RuAgKCl6 (P312)
functional: GGA-PBEsol
largest local magnetic moment (spin contribution): 1.118 Bohr magnetons

BiMnCsCl6 (P312)
functional: HISS
largest local magnetic moment (spin contribution): 4.667 Bohr magnetons